Formula, System, Method, Lowest of the three F normal-mode frequencies in a rigid host [1/cm], Frequency ν of the second stiffest of the three localized F modes with the host held fixed [1/cm], "F vib. freq. (fixed host, max. of 3 modes) [1/cm]"
adatom of fluorine on the Mo3Si(110) surface terminated by silicon atoms, "fluorine overlayer of 4.4 atoms/nm² (3 per cell), most loosely bound atom at its most stable binding site, others left adsorbed", rev-vdW-DF2, 95, 120, 606